Calculations on La12Ni6Al (space group Im-3) with r²SCAN yield a real part of the dielectric constant at a wavelength of 633 nm of -6.7 and an ε″(633 nm) of 17.

Calculations on barium palladium gold germanide (Ba₃Pd₂Au₂Ge₄) (space group Immm) with r²SCAN yield a real part of the dielectric constant at a wavelength of 633 nm of -4.6 and an ε″(633 nm) of 9.9.

With r²SCAN, we obtain for Ca3CuZn (space group C2/m) a real part of the dielectric constant at a wavelength of 633 nm of -11 and an ε″(633 nm) of 5.9.

With r²SCAN, we obtain for zirconium molybdenum nitride (ZrMoN₂) (space group Pnma) a real part of the dielectric constant at a wavelength of 633 nm of 12 and an ε″(633 nm) of 13.

Calculations on Ni₅AuZn₄ intermetallic (space group P4/mmm) with r²SCAN yield a real part of the dielectric constant at a wavelength of 633 nm of -7.7 and an ε″(633 nm) of 14.

Calculations on ZrTi₂Fe₃ intermetallic (space group P4/mmm) with r²SCAN yield a real part of the dielectric constant at a wavelength of 633 nm of 2.5 and an ε″(633 nm) of 19.

Calculations on Pd3Ga2Al8 (space group Cmmm) with r²SCAN yield a real part of the dielectric constant at a wavelength of 633 nm of 7.3 and an ε″(633 nm) of 35.

Calculations on molybdenum silicide (MoSi) (space group Cmcm) with r²SCAN yield a real part of the dielectric constant at a wavelength of 633 nm of 12 and an ε″(633 nm) of 19.

Calculations on calcium rhodium tin silicide (Ca₂Rh₅SnSi₂) (space group P4/mbm) with r²SCAN yield a real part of the dielectric constant at a wavelength of 633 nm of -2.6 and an ε″(633 nm) of 19.

Calculations on Y₂Pd₅Ag intermetallic (space group I4/mmm) with r²SCAN yield a real part of the dielectric constant at a wavelength of 633 nm of 13 and an ε″(633 nm) of 25.

Calculations on niobium palladium germanide (NbPdGe) (space group Pnma) with r²SCAN yield a real part of the dielectric constant at a wavelength of 633 nm of 8.2 and an ε″(633 nm) of 25.

With r²SCAN, we obtain for LaPt₄Sn₂ intermetallic (space group I4/mcm) a real part of the dielectric constant at a wavelength of 633 nm of 5.7 and an ε″(633 nm) of 23.

With r²SCAN, we obtain for Hf6In2N (space group Fm-3m) a real part of the dielectric constant at a wavelength of 633 nm of 1.7 and an ε″(633 nm) of 17.

With r²SCAN, we obtain for LuAu2 (space group I4/mmm) a real part of the dielectric constant at a wavelength of 633 nm of 6.5 and an ε″(633 nm) of 27.

Calculations on BaMo6Te6 (space group P-6) with r²SCAN+rVV10 yield a real part of the dielectric constant at a wavelength of 633 nm of 16 and an ε″(633 nm) of 9.6.

With r²SCAN+U, we obtain for copper zinc cobalt oxide (Cu₃ZnCo₄O₁₂) (space group Im-3) a real part of the dielectric constant at a wavelength of 633 nm of 12 and an ε″(633 nm) of 5.2.